{"compound": "Cd2SeS", "space_group": "P3m1", "method": "r2SCAN+rVV10", "in-plane (ab) hole effective mass [m0]": 0.78, "mh* along c [m0]": 2.1}
{"compound": "Ce2NiF10·8H2O", "space_group": "P2_1/c", "method": "r2SCAN+U+rVV10", "hole effective mass along [010] [m0]": 12, "mh* along c [m0]": 14}
{"compound": "LiUI4Br2", "space_group": "C2/m", "method": "r2SCAN+rVV10", "hole effective mass along [010] [m0]": 1.5, "hole effective mass at 12° from [10−1] [m0]": 2.6, "hole effective mass at 11° from [101] [m0]": 4.0}
{"compound": "P4O7Se", "space_group": "P-1", "method": "r2SCAN+rVV10", "hole effective mass at 19° from [110] [m0]": 2.3, "hole effective mass at 5° from [1−1−1] [m0]": 4.8, "hole effective mass at 10° from [1−11] [m0]": 8.7}
{"compound": "SnWF5", "space_group": "C2/c", "method": "r2SCAN+U", "mh* (5° from a*) [m0]": 4.1, "hole effective mass along [010] [m0]": 10, "hole eff. mass (5° from c) [m0]": 11}
{"compound": "NaCu2ThCl8", "space_group": "P-1", "method": "r2SCAN+rVV10", "mh* (25° from a*) [m0]": 30, "hole effective mass at 14° from [01−1] [m0]": 46}
{"compound": "C14H18N4O4", "space_group": "P2_1/c", "method": "r2SCAN+rVV10", "hole effective mass along [010] [m0]": 4.3, "hole band mass in a direction inclined at 2° to [100] [m0]": 12}
{"compound": "K2MgSn2S6", "space_group": "C2/m", "method": "r2SCAN+rVV10", "mh* along a [m0]": 0.50, "hole effective mass along [010] [m0]": 0.64, "mh* (⊥ ab plane) [m0]": 22}
{"compound": "Rb3ErY2Se6", "space_group": "C2/m", "method": "r2SCAN+rVV10", "mh* along a [m0]": 0.53, "hole effective mass along [010] [m0]": 0.53, "mh* (⊥ ab plane) [m0]": 3.5}
{"compound": "Cs2Rb2ZnBi2", "space_group": "R-3m", "method": "r2SCAN+rVV10", "in-plane (ab) hole effective mass [m0]": 1.7, "mh* along c [m0]": 1.3}
{"compound": "CsK2Sc(PO4)2", "space_group": "P-3m1", "method": "r2SCAN", "in-plane (ab) hole effective mass [m0]": 4.9, "mh* along c [m0]": 2.8}
{"compound": "UAm3O7", "space_group": "Cmcm", "method": "r2SCAN+U", "mh* along c [m0]": 3.1, "mh* along a [m0]": 3.3, "hole effective mass along [010] [m0]": 16}